Computed values

## Zn3In2Se6 [No. 146], S-for-Se substitution (site 1 of 4), 1 in 18
PBEsol results
computed widest gap near the Fermi level: 0.839 eV
computed gap between filled and empty levels: 0.839 eV

## GeBi2Te4 [No. 166], Ti-for-Bi substitution, 1 in 8
revPBE0 results
remark: doubtful
computed widest gap near the Fermi level: 1.459 eV
lab value: undoped GeBi2Te4 (R-3m): band gap = 0.23 eV

## Si6CGe5 [C222], neutral O interstitial, 24-atom cell
HSE06 results
computed widest gap near the Fermi level: 0.840 eV
computed gap between filled and empty levels: 0.840 eV

## TeBr4 [P-1], neutral Li interstitial, 30-atom cell
HLE17 results
computed widest gap near the Fermi level: 1.063 eV
computed gap between filled and empty levels: 0.752 eV

## In4Ga4S3Se5 [P3m1], neutral In vacancy (site 4 of 4), 48-atom cell
HSE06+D3(BJ) results
computed widest gap near the Fermi level: 0.444 eV
computed gap between filled and empty levels: 0.000 eV

## RbBeCl3 [No. 12]
HSE06 results
computed widest gap near the Fermi level: 6.876 eV
computed gap between filled and empty levels: 6.876 eV

## ordered Mg0.5Cd0.125Zn0.375O [No. 156]
vdW-DF2 results
computed widest gap near the Fermi level: 0.999 eV
computed gap between filled and empty levels: 0.999 eV

## ordered Cd0.125Zn0.875S0.875Se0.125 [No. 156], P-for-Se substitution, 1 in 4
r2SCAN results
remark: doubtful: the moment doesn't fit the electron count, so bands are partly filled on this k-mesh
computed widest gap near the Fermi level: 0.943 eV
computed gap between filled and empty levels: 0.000 eV